Simulation summary

According to r2SCAN on r2SCAN+rVV10 geometries, an O atom (in C7H5CoO2; bonded to C, and to 2 Hf of the surface) of reacted CoCp(CO)2 (turned into C7H7CoNO2 (with NH2 from the slab, on Hf)) on aminated m-HfO2(001) with 3.8 bridging NH2/nm² and 3.8 bridging OH/nm² (coverage 0.95 per nm²) (remark: the surface is metastable, as it has a lower form; other products may be lower) has a Bader charge of O (ground state) of -1.29 e.

According to r2SCAN+rVV10, a shorted capacitor of polar (Pca21) Hf0.5Zr0.5O2 (111) between Ru(0001) electrodes (6 cation planes thick, ordered alloy, hcp Ru strained to fit the film, abrupt single-domain model, polarization counted from cubic fluorite, with V in place of all the outermost cations and 1/2 O added for each outermost cation at its top interface, polarized away from the top interface) (remark: not checked against measurements; sensitive to spin) has an out-of-plane electric field in the film (negative if it opposes the polarization) of 0.2 MV/cm.

According to r2SCAN+rVV10, one triplet O2 molecule in vitreous Y2Si2O7 (at one cell's lowest site, centred 2.36 Å from the nearest atom of the undisturbed glass, closest contact O to Y 2.55 Å, at rest) (remark: a learned potential made the glass; the search can miss sites where the gas takes an electron or reacts) has a Bader charge of the molecule of -0.14 e, a share of the free molecule's spin that stays on it of 0.94, a bond length in the molecule of 1.227 Å, a largest displacement of an atom of the glass of 0.35 Å and a strain energy of the glass of 0.15 eV.

At the rev-vdW-DF2 level, solid C12H36AsClN2Si4 (SMILES C[Si](C)(C)N([As](Cl)N([Si](C)(C)C)[Si](C)(C)C)[Si](C)(C)C) (molecular crystal, space group Pbca, 8 formula units per primitive cell) shows a density of 1.291 g/cm³, a shortest lattice constant of 13.045 Å, a middle lattice constant of 16.503 Å and a longest lattice constant of 20.612 Å.

At the DFT-r2SCAN level, a N–N defect pair (N_O–N_O) in m-ZrO2 (charge +1, at a 3-fold site of O, C1 symmetry, local vibrational mode: the only one, mainly a stretch of N-N) shows a share of the mode's kinetic energy (on one of the defect's two N) of 0.50 and a share of the mode's kinetic energy (on the other of the defect's two N) of 0.50.

At the DFT-HSE06 level, a P-on-Ga antisite (P_Ga) in GaP (charge +1, spin 1/2, about C3v symmetry, nucleus: Ga with 4 P at 2.34 to 2.39 Å, 6.14 Å from the atom with the most spin, mean of 3 alike) (remark: the isotropic part lacks core polarization) shows an isotropic ⁶⁹Ga hyperfine coupling a of 46.6 MHz and an axial ⁶⁹Ga hyperfine coupling b (A∥ = a + 2b) of 2.55 MHz.

At the RPBE//r2SCAN+rVV10 level, the etch step (*Ge)2SiCl2 + H(g) → (*Ge)SiHCl2 + *Ge• (H• breaking the Si-Ge back bond, from the Si side; once the site has reacted with 1 Cl2) on (100)-oriented Si0.5Ge0.5 with a 2×1 surface whose dimer atoms each carry one Cl (at a site with one Si that starts bonded to Cl at 2.03, Cl at 2.09, Ge at 2.37 and Ge at 2.43 Å, whose 2.43 Å bond breaks, 1.22 nm² cell) (remark: not checked against measurements; includes the strain of a crowded layer; one random arrangement of the alloy) shows an adsorption energy before reaction (negative if bound) of 0.09 eV, a reaction energy (from the separated reactants to the product) of -1.53 eV and a reaction energy (from the separated reactants to the product, at the best site found) of -2.24 eV.

At the RPBE level, Cl substituting for Si at the metastable form of the coincidence interface of Si-terminated NiSi2(111) with N-terminated TiN(111) (one solute atom per 0.88 nm², matched at 7:12 surface cells, rotated by 10.9°, TiN strained by -2.8% and -2.8%) (remark: not checked against measurements; an idealized interface, with no sites tried inside the TiN; the clean interface may be only metastable; the solute relaxes over 1 Å off that site) shows a segregation energy from a substitutional site in bulk NiSi2 (negative if bound) (most stable site) of -1.65 eV.

At the rev-vdW-DF2 level, the overall reaction HfF4(g) + 4 SiH4(g) = HfSi2(s) + 2 SiF2(g) + 8 H2(g) (remark: this method missed its lab check, putting depositions too far uphill) shows an electronic reaction energy of 2.07 eV, a reaction free energy with each gas at 1 bar (200 °C) of -0.92 eV, a reaction free energy with each gas at 1 bar (300 °C) of -1.48 eV and a reaction free energy with each gas at 1 bar (400 °C) of -2.05 eV.

At the r2SCAN ΔSCF on r2SCAN+rVV10 geometries level, an S atom (bonded to H and C, and to Ni of the surface) of intact adsorbed BuSH on bare NiSi(010), in the setting Pnma, whose b is the shortest axis (coverage 0.89 per nm²) (remark: its lab check passed, but had no case like this; the thin slab distorts; the surface is metastable, as it has a lower form; at best metastable, as a reacted form is lower) shows a core-level S 2p3/2 binding energy (from the Fermi level, calibrated to one measured line) of 163.68 eV.

At the ωB97M-V//ωB97X-D3(BJ) level, gaseous MnCp(CO)(SMe2)⁺ (sextet, cation of: carbonyl(cyclopentadienyl)(dimethyl sulfide)manganese) (remark: a ground state's spin is unsure) shows an electronic energy of the quartet relative to the sextet of 0.13 eV.

At the DFT-HSE06 level, a vacancy–Zn defect pair (V_In–Zn_In) in bixbyite In2O3 (Ia-3) (on the In site with 6 O neighbours at a mean 2.18 Å and the In site with 6 O neighbours at a mean 2.19 Å, net spin 3 μB at charge +1 and 2 μB at charge 0) (remark: the same atoms are lower as another defect; the spin is unsure; such values missed their lab check) shows a relaxation energy (charge +1, from the geometry of charge 0) of 0.76 eV, a Huang Rhys factor (charge +1, from the geometry of charge 0) of 24, an effective phonon energy (charge +1, along the +1/0 configuration coordinate) of 27 meV, a relaxation energy (charge 0, from the geometry of charge +1) of 1.08 eV, a Huang Rhys factor (charge 0, from the geometry of charge +1) of 31 and an effective phonon energy (charge 0, along the +1/0 configuration coordinate) of 31 meV.

At the r2SCAN+rVV10 level, the reaction Zn(PEt3)* + PEt3(g) → Zn(PEt3)2* at a top Zn atom (originally bonded to 4 Cl) on delta-ZnCl2 (100) (1.82 nm² cell) (remark: not checked against measurements) shows a reaction energy of the ligand's uptake of -0.82 eV.

At the optB88-vdW on rev-vdW-DF2 geometries level, an ordered monolayer of the amine C10H6F17N (R-NH2 → RNH2*, R = 1H,1H,2H,2H-perfluorodecyl) on bare Co(0001) (3.17 molecules per nm², 1 per cell) (remark: not checked against measurements; uncertain by about 0.2 μB) shows a change in the ferromagnetic slab's spin moment on coating of -0.3 μB per molecule.

At the PBE0-D3(BJ) on r2SCAN+rVV10 geometries level, the reaction B-C + CH3OH → B-OCH3 + H-C of one molecule with one B-C bond in amorphous SiBCN with 8 at.% H (Si28B24N54C8H10 model) (at one 1.42 Å bond picked for a low product, with the attacked B bonded to 1 N and 1 C, and the leaving C to 1 B and 2 Si at angles of 117° and 125° to the bond) (remark: the glass is a bond-switching model; this glass's gap and easiest reactions may be those of defects) shows a computed gap of the cell at Γ (before the molecule comes) of 4.09 eV.

At the HISS level, a vacant oxygen site near the boundary between amorphous SiO2 and the (-201) face of β-phase Ga2O3 (1.2 Å into the β-Ga2O3 from interface 2, at a site bonded to 3 Ga + 1 Si, Fermi level at the VBM of β-Ga2O3, against O2 molecules) (remark: one site in one model; not checked against measurements) shows a formation energy (charge +1) of 2.74 eV and a formation energy (charge 0) of 6.32 eV.

At the r2SCAN+rVV10//rev-vdW-DF2 level, the reaction Ir(cod)(Cp)* → Ir(cyclo[CCH2CH2CHCHCH2CH2CH])(Cp)* + H* on Ir(111) precovered with 5.6 NH per nm² (1.61 nm² cell, cod: 1,5-cyclooctadiene) (remark: the same calculation in rev-vdW-DF2 missed its lab check on clean surfaces' barriers; the layer has a lower arrangement that the search missed; the layer rearranges into a higher form than its reference, and a lower one may exist; the search may have missed a lower arrangement of the layer; it binds differently on the clean surface) shows an energy of the transition state less that on the clean surface, both relative to the gas of 1.31 eV.

At the DD-RSH-CAM level, Ba at the Zr position (Ba_Zr) in zircon (ZrSiO4) shows a transition level above valence band (0/-1) of 1.80 eV, a transition level below conduction band (0/-1) of 6.20 eV, a transition level above valence band (-1/-2) of 2.13 eV and a transition level below conduction band (-1/-2) of 5.87 eV.

At the DFT (LDA) level, polar o-ZrO2 co-doped on the cation sublattice with La (6.25%) and Ta (6.25%) ((001) film at 0% biaxial strain, one quasi-random Zr28La2Ta2O64 cell, uniform polarization reversal through the tetragonal structure) (remark: not checked against measurements) shows a switching barrier of 27.1 meV per formula unit, an energy of the reversed state relative to the start, with the dopants left in place of -6.6 meV per formula unit and a spontaneous polarization (half the charge switched along c) of 53.3 μC/cm².

At the ωB97M-V/SMD//B3LYP-D4 level, the aqueous-phase reaction of HF2⁻ with Ge(OH)F2-GeH3 (Ge cluster model) that breaks the Ge-Ge bond (3 further explicit waters, etchant at 1 mol/L, associative path) (remark: this method missed its lab check; the change with temperature is unreliable; B3LYP-D4 and ωB97M-V disagree, so the saddle may be misplaced; ωB97M-V's barriers for Ge and SiGe are far above those from measured etch rates) shows a Gibbs energy barrier at 80 °C (largest rise from the reactants or any minimum reached first) of 145.9 kJ/mol and a log10 of the Eyring rate per bond in s⁻¹ (80 °C, 1 mol/L of etchant) of -8.7.

According to ωB97X-D3(BJ), the ligand redistribution NbHF4(g) + BH3(g) → NbH2F3(g) + BH2F(g) has a Nb-H distance (new bond in the first product) of 1.73 Å, a Nb-H Mayer bond order (new bond in the first product) of 0.98, a Hirshfeld charge on the Nb in the first product of 0.95 e, a B-F distance (new bond in the second product) of 1.32 Å, a B-F Mayer bond order (new bond in the second product) of 1.21 and a Hirshfeld charge on the B in the second product of 0.26 e.

At the DFT-r2SCAN level, an O atom (bonded to 1 Ga and 2 Zn; 3.87 Å from the defect) at interstitial H (charge -1; as a hydroxyl; nearest metals Ga at 2.4 Å, Zn at 2.5 Å, Zn at 2.5 Å, Ga at 2.8 Å and Ga at 3.0 Å) in amorphous oxide of Ga and Zn in the atomic ratio 1:1 (remark: not checked against measurements; a learned potential made the glass; metals trap two of the electrons; without the cell's charged background, about 0.2 eV higher per unit of positive charge; with the core hole its sign may differ) shows an initial-state O 1s binding-energy shift (relative to its element's mean in the defect-free film) of -0.20 eV and an initial-state O 1s binding-energy shift (relative to the same atom without the defect) of -0.18 eV.

At the TASK on r2SCAN geometries level, cubic BN (F-43m) with Cd/(Cd+B) = 1.56% (1.3×10²¹ cm⁻³) (periodic array of neutral dopants, at the undoped r2SCAN lattice, no spin-orbit coupling) (remark: not checked against measurements) shows a magnetic moment per dopant of 1 μB, a magnetic moment on Cd of 0.14 μB and a magnetic moment on Cd's neighbors of 0.47 μB.

At the ωB97X-D3(BJ) level, the transition state of the gas-phase protolysis TaH2Cp2Cl + HCl → TaHCp2Cl2 + H2 (singlet path) shows a magnitude of the imaginary frequency of 186 cm-1, a Ta-H distance (additional bond between the two reactants) of 2.15 Å, a Ta-H Mayer bond order (additional bond between the two reactants) of 0.20 and a total Hirshfeld charge on the first reactant's atoms of 0.36 e.